Calculated properties

C4NbZr3 [R-3m, #166] by PBEsol → electronic density of states near the Fermi level (within about 0.4 eV) 0.246 states/eV per atom
Au [Fm-3m], (001) surface, 8.2 Å film by RPBE → electronic density of states near the Fermi level (within about 0.2 eV) 0.277 states/eV per atom
ordered Mg0.5Cd0.5Te [I-42d, #122] by PBE+D3 → volume per atom 34.3 Å³/atom
Bi2O3 [R-3c, #167], (0001) surface, 9.2 Å thick film by PBE+D3(BJ) → VBM depth below vacuum 3.93 eV
PdIrCo6 [Pmm2] by PBE → electronic density of states near the Fermi level (within about 0.4 eV) 1.045 states/eV per atom, spin polarisation near the Fermi level -38.64 %, max. atomic spin moment ms 1.737 μ_B
L12 FePt3 [Pm-3m, #221] by TPSS (remark: not the ground state) → max. atomic spin moment ms 3.183 μ_B [measured: ordered moment = 3.3 μB (Cu3Au type, for Fe, atomically ordered, neutron diffraction)]
Cl4H2Mg3 [I4/mmm, #139], (100) surface, 3.6 Å thick film by PBEsol → specific surface energy 0.29 J/m^2
AgGaOS [Pmm2, #25] by PBE+D3(BJ) → ΔHf -0.77 eV atom⁻¹
HfTa2NbC3 [R3m], neutral Ta vacancy (6-fold site), 28-atom cell, from the pure elements by PBE → formation energy E_f 5.39 eV
BCo2 [I4/mcm, #140], (101) surface, 7.9 Å thick film by LDA → net magnetization 0.59 μB/atom
CaNb2O8Zr [C2, #5], neutral O vacancy (site 3 of 4), 24-atom supercell by HSE06@PBE → calculated width of the largest electronic gap close to EF 3.377 eV, calculated energy of the lowest unoccupied state relative to the highest occupied state 1.580 eV
theta-CuGa2 [P4/mmm, #123], Li replacing Cu, 1/8 substitution by vdW-DF-C09 (remark: doubtful: it includes the strain energy of another functional's geometry) → substitution energy E_sub -0.25 eV
ordered Na0.5Li0.5H2N [Fdd2, #43] by PBEsol+D3(BJ) → calculated minimum direct energy gap 2.194 eV
ordered Hf0.8Zr0.2Se2 [C2/m, #12], two-dimensional structure, 1L by PBE+D3(BJ) (remark: doubtful) → electron effective mass 0.34 m₀
SnHfGeSiO8 [P2] by PBE → volume per atom 10.5 Å³/atom
Co3RhAl4 [Im-3m] by PW91 → electronic density of states near the Fermi level (within about 0.4 eV) 0.425 states/eV per atom
HfS3 [P21/m, #11], two-dimensional structure, 2L by PBE0@PBE → calculated energy band gap 2.70 eV [measured: bulk HfS3 (ZrSe3 type, P21/m): optical gap = 2.8 eV (optical absorption)]
rock-salt PbSe, (001) surface, 18.6 Å thick film by PET-MAD-S 1.6 (machine-learned potential) → specific surface energy 0.20 J/m^2
ferroelectric orthorhombic O2Zr, N replacing O (3-fold site), x_N = 12.5% by r2SCAN → net magnetic moment of the simulation cell (spin only) 1 μ_B
1T-HfS2 [P-3m1, #164] by optB88-vdW → volume per atom 22.4 Å³/atom
S phase (Al2CuMg), (010) surface, 9.2 Å thick film by PBEsol → average nearest-neighbor distance 2.535 Å, distance between the top and bottom atomic planes of the slab 7.863 Å, shortest interatomic contact 2.475 Å
PbSiGe10 [P1] by PET-OMat-S (machine-learned potential) → volume per atom 22.5 Å³/atom
GeS4Sb2 [R3m, #160], Ti replacing Sb (site 1 of 2), 1/8 substitution by LDA → substitution energy E_sub -2.84 eV
SnGeSe4 [P2/m], neutral Ge-on-Sn antisite, under +1.5% of biaxial strain in the (100) plane ({0001} on the underlying hexagonal axes), 24-atom cell, from the pure elements by LDA (remark: doubtful: it includes the strain energy of another functional's geometry) → formation energy E_f 0.74 eV